With r²SCAN on HSE06 geometries, we obtain for the Ti_Hf–Y_Hf complex in monoclinic HfO2 [P21/c] (charge 0, spin 1/2, about C1 symmetry, nucleus: Hf with 7 O at 2.01 to 2.28 Å, 2.16 Å from the atom with the most spin) (remark: a lower, rearranged state exists) an atomic spin population (Voronoi partitioning) of -0.006 electrons.